DFT results

Ca4Bi4O8I3Br (Cm) was studied in HSE06 (remark: doubtful: it includes the strain energy of another functional's geometry), where its energy relative to the composition-weighted average of CaBiO2I and CaBiO2Br in their Cmcm forms equals 2.078 meV/atom.